Computed values

Ca2Sn in P63/mmc / DFT-r2SCAN / calculated band gap 0.00 eV [measured: Ca2Sn (Pnma): band gap = 0.9 eV (298 K, from conductivity slope or optical absorption edge, not stated which)]
Sr₃MgTcO₆ in No. 167 / DFT-r2SCAN / largest atomic moment 1.65 μB / magnetisation 0.00 T / lead of parallel spins over the best other order -30 meV per magnetic atom